[PBEsol] MoRhP (010) surface in Pnma, no. 62, thickness t = 3.9 Å: WF = 4.51 eV